Computed values

Calculations on the (11-20) surface of Al3P2As (P3m1, No. 156) (thickness t = 7.8 Å) with PBE+D3(BJ) (remark: doubtful: it includes the strain energy of another functional's geometry) yield a surface energy of 1.08 J/m2.